r²SCAN shifted to the HSE06 gap run on Cu₃Mo₂O₈(OH)₂ (No. 2) finished: direct-transition absorption onset at α = 1 × 10⁴ cm⁻¹ = 3.92 eV, calculated absorption threshold measured from the band-gap energy = 0.09 eV, direct-transition absorption onset at α = 10 × 10⁴ cm⁻¹ = 4.55 eV, absorption coefficient at 589 nm from direct transitions = 0.00 per μm, theoretical maximum power conversion efficiency of a 0.5 μm thick solar cell from direct absorption = 0.1 %
r²SCAN+rVV10 shifted to the HSE06 gap run on ordered K₀.₅Li₀.₅HgCl₃ (No. 148) finished: direct-transition absorption onset at α = 1 × 10⁴ cm⁻¹ = 4.30 eV, calculated absorption threshold measured from the band-gap energy = 0.41 eV, direct-transition absorption onset at α = 10 × 10⁴ cm⁻¹ = 4.77 eV, absorption coefficient at 589 nm from direct transitions = 0.00 per μm, theoretical maximum power conversion efficiency of a 0.5 μm thick solar cell from direct absorption = 0.0 %
r²SCAN+rVV10 shifted to the HSE06 gap run on CsK₂InCl₆ (No. 146) finished: direct-transition absorption onset at α = 1 × 10⁴ cm⁻¹ = 5.49 eV, calculated absorption threshold measured from the band-gap energy = 0.21 eV, direct-transition absorption onset at α = 10 × 10⁴ cm⁻¹ = 5.65 eV, absorption coefficient at 589 nm from direct transitions = 0.00 per μm, theoretical maximum power conversion efficiency of a 0.5 μm thick solar cell from direct absorption = 0.0 %
r²SCAN shifted to the HSE06 gap run on Na₂Cu(NO₃)₄ (No. 14) finished: direct-transition absorption onset at α = 1 × 10⁴ cm⁻¹ = 4.88 eV, calculated absorption threshold measured from the band-gap energy = 0.85 eV, direct-transition absorption onset at α = 10 × 10⁴ cm⁻¹ = 4.92 eV, absorption coefficient at 589 nm from direct transitions = 0.00 per μm, theoretical maximum power conversion efficiency of a 0.5 μm thick solar cell from direct absorption = 0.0 %
r²SCAN+rVV10 shifted to the HSE06 gap run on K₃ClF₂ (No. 71) finished: direct-transition absorption onset at α = 1 × 10⁴ cm⁻¹ = 6.92 eV, calculated absorption threshold measured from the band-gap energy = 0.23 eV, direct-transition absorption onset at α = 10 × 10⁴ cm⁻¹ = 7.67 eV, absorption coefficient at 589 nm from direct transitions = 0.00 per μm, theoretical maximum power conversion efficiency of a 0.5 μm thick solar cell from direct absorption = 0.0 %
r²SCAN shifted to the HSE06 gap run on Li₂EuYF₈ (No. 82) finished: direct-transition absorption onset at α = 1 × 10⁴ cm⁻¹ = 5.43 eV, calculated absorption threshold measured from the band-gap energy = 0.00 eV, direct-transition absorption onset at α = 10 × 10⁴ cm⁻¹ = 11.68 eV, absorption coefficient at 589 nm from direct transitions = 0.00 per μm, theoretical maximum power conversion efficiency of a 0.5 μm thick solar cell from direct absorption = 0.0 %
r²SCAN+rVV10 shifted to the HSE06 gap run on PrBr₂Cl (No. 11) (remark: 4f levels left out) finished: direct-transition absorption onset at α = 1 × 10⁴ cm⁻¹ = 4.95 eV, calculated absorption threshold measured from the band-gap energy = 0.27 eV, direct-transition absorption onset at α = 10 × 10⁴ cm⁻¹ = 5.34 eV, absorption coefficient at 589 nm from direct transitions = 0.00 per μm, theoretical maximum power conversion efficiency of a 0.5 μm thick solar cell from direct absorption = 0.0 %
r²SCAN+rVV10 shifted to the HSE06 gap run on RbNa2TlI4 (P2/m) finished: direct-transition absorption onset at α = 1 × 10⁴ cm⁻¹ = 4.09 eV, calculated absorption threshold measured from the band-gap energy = 0.20 eV, direct-transition absorption onset at α = 10 × 10⁴ cm⁻¹ = 4.47 eV, absorption coefficient at 589 nm from direct transitions = 0.00 per μm, theoretical maximum power conversion efficiency of a 0.5 μm thick solar cell from direct absorption = 0.0 %
r²SCAN+rVV10 shifted to the HSE06 gap run on RbPdAsS4 (I4/mcm) finished: direct-transition absorption onset at α = 1 × 10⁴ cm⁻¹ = 3.18 eV, calculated absorption threshold measured from the band-gap energy = 0.56 eV, direct-transition absorption onset at α = 10 × 10⁴ cm⁻¹ = 3.45 eV, absorption coefficient at 589 nm from direct transitions = 0.00 per μm, theoretical maximum power conversion efficiency of a 0.5 μm thick solar cell from direct absorption = 2.8 %
r²SCAN shifted to the HSE06 gap run on SrAg₂TiF₈ (No. 10) finished: direct-transition absorption onset at α = 1 × 10⁴ cm⁻¹ = 3.58 eV, calculated absorption threshold measured from the band-gap energy = 0.12 eV, direct-transition absorption onset at α = 10 × 10⁴ cm⁻¹ = 3.81 eV, absorption coefficient at 589 nm from direct transitions = 0.00 per μm, theoretical maximum power conversion efficiency of a 0.5 μm thick solar cell from direct absorption = 0.9 %
r²SCAN shifted to the HSE06 gap run on TlBe2(BO3)F2 (R32) finished: direct-transition absorption onset at α = 1 × 10⁴ cm⁻¹ = 6.48 eV, calculated absorption threshold measured from the band-gap energy = 0.90 eV, direct-transition absorption onset at α = 10 × 10⁴ cm⁻¹ = 6.72 eV, absorption coefficient at 589 nm from direct transitions = 0.00 per μm, theoretical maximum power conversion efficiency of a 0.5 μm thick solar cell from direct absorption = 0.0 %
r²SCAN shifted to the HSE06 gap run on K₂Na₂Sm₄Nb₂O₁₃ (No. 15) (remark: 4f levels left out) finished: direct-transition absorption onset at α = 1 × 10⁴ cm⁻¹ = 5.53 eV, calculated absorption threshold measured from the band-gap energy = 0.01 eV, direct-transition absorption onset at α = 10 × 10⁴ cm⁻¹ = 5.78 eV, absorption coefficient at 589 nm from direct transitions = 0.00 per μm, theoretical maximum power conversion efficiency of a 0.5 μm thick solar cell from direct absorption = 0.0 %
r²SCAN+U shifted to the HSE06 gap run on Ca₃MnFe₂O₈ (No. 4) finished: direct-transition absorption onset at α = 1 × 10⁴ cm⁻¹ = 3.12 eV, calculated absorption threshold measured from the band-gap energy = 0.07 eV, direct-transition absorption onset at α = 10 × 10⁴ cm⁻¹ = 3.45 eV, absorption coefficient at 589 nm from direct transitions = 0.00 per μm, theoretical maximum power conversion efficiency of a 0.5 μm thick solar cell from direct absorption = 3.4 %
r²SCAN+U shifted to the HSE06 gap run on K2Fe(CO3)2 (C2/m) finished: direct-transition absorption onset at α = 1 × 10⁴ cm⁻¹ = 5.13 eV, calculated absorption threshold measured from the band-gap energy = 1.23 eV, direct-transition absorption onset at α = 10 × 10⁴ cm⁻¹ = 5.48 eV, absorption coefficient at 589 nm from direct transitions = 0.00 per μm, theoretical maximum power conversion efficiency of a 0.5 μm thick solar cell from direct absorption = 0.0 %
r²SCAN+rVV10 shifted to the HSE06 gap run on Na₃PrHo₂Se₆ (No. 12) (remark: 4f levels left out) finished: direct-transition absorption onset at α = 1 × 10⁴ cm⁻¹ = 3.44 eV, calculated absorption threshold measured from the band-gap energy = 0.85 eV, direct-transition absorption onset at α = 10 × 10⁴ cm⁻¹ = 3.55 eV, absorption coefficient at 589 nm from direct transitions = 0.00 per μm, theoretical maximum power conversion efficiency of a 0.5 μm thick solar cell from direct absorption = 1.4 %
r²SCAN+rVV10 shifted to the HSE06 gap run on C17H12ClNO (P-1) finished: direct-transition absorption onset at α = 1 × 10⁴ cm⁻¹ = 3.38 eV, calculated absorption threshold measured from the band-gap energy = 0.06 eV, direct-transition absorption onset at α = 10 × 10⁴ cm⁻¹ = 3.48 eV, absorption coefficient at 589 nm from direct transitions = 0.00 per μm, theoretical maximum power conversion efficiency of a 0.5 μm thick solar cell from direct absorption = 1.8 %
r²SCAN+U shifted to the HSE06 gap run on SrCo2(PO4)2·2H2O (C2/m) finished: direct-transition absorption onset at α = 1 × 10⁴ cm⁻¹ = 5.02 eV, calculated absorption threshold measured from the band-gap energy = 0.40 eV, direct-transition absorption onset at α = 10 × 10⁴ cm⁻¹ = 6.96 eV, absorption coefficient at 589 nm from direct transitions = 0.00 per μm, theoretical maximum power conversion efficiency of a 0.5 μm thick solar cell from direct absorption = 0.0 %
r²SCAN shifted to the HSE06 gap run on SmAsO₄ (No. 141) (remark: 4f levels left out) finished: direct-transition absorption onset at α = 1 × 10⁴ cm⁻¹ = 6.39 eV, calculated absorption threshold measured from the band-gap energy = 0.31 eV, direct-transition absorption onset at α = 10 × 10⁴ cm⁻¹ = 7.19 eV, absorption coefficient at 589 nm from direct transitions = 0.00 per μm, theoretical maximum power conversion efficiency of a 0.5 μm thick solar cell from direct absorption = 0.0 %
r²SCAN+rVV10 shifted to the HSE06 gap run on C₁₁H₁₈Cl₃N₃O₃ (No. 7) finished: direct-transition absorption onset at α = 1 × 10⁴ cm⁻¹ = 5.80 eV, calculated absorption threshold measured from the band-gap energy = 0.05 eV, direct-transition absorption onset at α = 10 × 10⁴ cm⁻¹ = 6.04 eV, absorption coefficient at 589 nm from direct transitions = 0.00 per μm, theoretical maximum power conversion efficiency of a 0.5 μm thick solar cell from direct absorption = 0.0 %
r²SCAN+rVV10 shifted to the HSE06 gap run on C₁₂H₁₂N₈NiO (No. 2) finished: direct-transition absorption onset at α = 1 × 10⁴ cm⁻¹ = 5.46 eV, calculated absorption threshold measured from the band-gap energy = 0.31 eV, direct-transition absorption onset at α = 10 × 10⁴ cm⁻¹ = 5.51 eV, absorption coefficient at 589 nm from direct transitions = 0.00 per μm, theoretical maximum power conversion efficiency of a 0.5 μm thick solar cell from direct absorption = 0.0 %
r²SCAN+rVV10 shifted to the HSE06 gap run on KPrS₂ (No. 166) (remark: 4f levels left out) finished: direct-transition absorption onset at α = 1 × 10⁴ cm⁻¹ = 3.61 eV, calculated absorption threshold measured from the band-gap energy = 0.49 eV, direct-transition absorption onset at α = 10 × 10⁴ cm⁻¹ = 3.71 eV, absorption coefficient at 589 nm from direct transitions = 0.00 per μm, theoretical maximum power conversion efficiency of a 0.5 μm thick solar cell from direct absorption = 0.7 %
r²SCAN+rVV10 shifted to the HSE06 gap run on C₁₀H₁₄Cl₂N₂O₂Pd (No. 2) finished: direct-transition absorption onset at α = 1 × 10⁴ cm⁻¹ = 4.70 eV, calculated absorption threshold measured from the band-gap energy = 0.71 eV, direct-transition absorption onset at α = 10 × 10⁴ cm⁻¹ = 5.02 eV, absorption coefficient at 589 nm from direct transitions = 0.00 per μm, theoretical maximum power conversion efficiency of a 0.5 μm thick solar cell from direct absorption = 0.0 %
r²SCAN shifted to the HSE06 gap run on RbBeScS3 (Cmcm) finished: direct-transition absorption onset at α = 1 × 10⁴ cm⁻¹ = 3.19 eV, calculated absorption threshold measured from the band-gap energy = 0.07 eV, direct-transition absorption onset at α = 10 × 10⁴ cm⁻¹ = 3.71 eV, absorption coefficient at 589 nm from direct transitions = 0.00 per μm, theoretical maximum power conversion efficiency of a 0.5 μm thick solar cell from direct absorption = 2.8 %
r²SCAN+rVV10 shifted to the HSE06 gap run on CaPbBr₄ (No. 12) finished: direct-transition absorption onset at α = 1 × 10⁴ cm⁻¹ = 4.17 eV, calculated absorption threshold measured from the band-gap energy = 0.21 eV, direct-transition absorption onset at α = 10 × 10⁴ cm⁻¹ = 4.70 eV, absorption coefficient at 589 nm from direct transitions = 0.00 per μm, theoretical maximum power conversion efficiency of a 0.5 μm thick solar cell from direct absorption = 0.0 %
r²SCAN shifted to the HSE06 gap run on NaLiMnSe2 (P3m1) finished: direct-transition absorption onset at α = 1 × 10⁴ cm⁻¹ = 3.23 eV, calculated absorption threshold measured from the band-gap energy = 0.10 eV, direct-transition absorption onset at α = 10 × 10⁴ cm⁻¹ = 3.44 eV, absorption coefficient at 589 nm from direct transitions = 0.00 per μm, theoretical maximum power conversion efficiency of a 0.5 μm thick solar cell from direct absorption = 2.7 %
r²SCAN shifted to the HSE06 gap run on ordered inverse spinel Zn₂SnO₄ (No. 91) finished: direct-transition absorption onset at α = 1 × 10⁴ cm⁻¹ = 3.89 eV, calculated absorption threshold measured from the band-gap energy = 0.63 eV, direct-transition absorption onset at α = 10 × 10⁴ cm⁻¹ = 4.48 eV, absorption coefficient at 589 nm from direct transitions = 0.00 per μm, theoretical maximum power conversion efficiency of a 0.5 μm thick solar cell from direct absorption = 0.6 %
r²SCAN+rVV10 shifted to the HSE06 gap run on GdDyH₂Br₄ (No. 187) (remark: 4f levels left out) finished: direct-transition absorption onset at α = 1 × 10⁴ cm⁻¹ = 4.92 eV, calculated absorption threshold measured from the band-gap energy = 0.32 eV, direct-transition absorption onset at α = 10 × 10⁴ cm⁻¹ = 5.54 eV, absorption coefficient at 589 nm from direct transitions = 0.00 per μm, theoretical maximum power conversion efficiency of a 0.5 μm thick solar cell from direct absorption = 0.0 %
r²SCAN+rVV10 shifted to the HSE06 gap run on Ca₆Se₅S (No. 12) finished: direct-transition absorption onset at α = 1 × 10⁴ cm⁻¹ = 3.92 eV, calculated absorption threshold measured from the band-gap energy = 0.92 eV, direct-transition absorption onset at α = 10 × 10⁴ cm⁻¹ = 4.07 eV, absorption coefficient at 589 nm from direct transitions = 0.00 per μm, theoretical maximum power conversion efficiency of a 0.5 μm thick solar cell from direct absorption = 0.1 %
r²SCAN+U+rVV10 shifted to the HSE06 gap run on KZnVCl₆ (No. 15) finished: direct-transition absorption onset at α = 1 × 10⁴ cm⁻¹ = 3.12 eV, calculated absorption threshold measured from the band-gap energy = 0.10 eV, direct-transition absorption onset at α = 10 × 10⁴ cm⁻¹ = 5.46 eV, absorption coefficient at 589 nm from direct transitions = 0.00 per μm, theoretical maximum power conversion efficiency of a 0.5 μm thick solar cell from direct absorption = 1.1 %
r²SCAN+U shifted to the HSE06 gap run on Ga₂UCl₆ (No. 14) finished: direct-transition absorption onset at α = 1 × 10⁴ cm⁻¹ = 3.57 eV, calculated absorption threshold measured from the band-gap energy = 0.47 eV, direct-transition absorption onset at α = 10 × 10⁴ cm⁻¹ = 5.10 eV, absorption coefficient at 589 nm from direct transitions = 0.00 per μm, theoretical maximum power conversion efficiency of a 0.5 μm thick solar cell from direct absorption = 1.2 %
r²SCAN shifted to the HSE06 gap run on RbLiMo3O10 (Pnma) finished: direct-transition absorption onset at α = 1 × 10⁴ cm⁻¹ = 4.42 eV, calculated absorption threshold measured from the band-gap energy = 0.22 eV, direct-transition absorption onset at α = 10 × 10⁴ cm⁻¹ = 4.63 eV, absorption coefficient at 589 nm from direct transitions = 0.00 per μm, theoretical maximum power conversion efficiency of a 0.5 μm thick solar cell from direct absorption = 0.0 %
r²SCAN shifted to the HSE06 gap+SOC run on ordered Na₀.₇₅Li₀.₂₅I (No. 65) finished: direct-transition absorption onset at α = 1 × 10⁴ cm⁻¹ = 4.55 eV, calculated absorption threshold measured from the band-gap energy = 0.03 eV, direct-transition absorption onset at α = 10 × 10⁴ cm⁻¹ = 5.53 eV, absorption coefficient at 589 nm from direct transitions = 0.00 per μm, theoretical maximum power conversion efficiency of a 0.5 μm thick solar cell from direct absorption = 0.0 %